Computed values

Calculations on MgZnTe2 (space group No. 115) with r2SCAN+rVV10 yield a mean Bader basin volume (Mg) of 7.5 Å³, a mean Bader basin volume (Zn) of 17.1 Å³ and a mean Bader basin volume (Te) of 49.1 Å³.